Calculated properties

| Formula | Space group | Functional | Mean phonon frequency (Sr) [cm-1] | Mean phonon frequency (Ta) [cm-1] | Mean phonon frequency (As) [cm-1] | Mean phonon frequency (O) [cm-1] |
|---|---|---|---|---|---|---|
| SrTaAsO$_6$ | P312, #149 | DFT-r2SCAN | 126 | 170 | 302 | 472 |